- ScGeTe4 (space group Cmc21): r²SCAN+rVV10 scandium 3d occupation number per atom 1.8, EF-referenced center of mass of the occupied Sc 3d partial DOS -1.79 eV, germanium 4s occupation number per atom 1.7, EF-referenced center of mass of the occupied Ge 4s partial DOS -7.78 eV, germanium 4p occupation number per atom 2.4, tellurium 5s occupation number per atom 1.8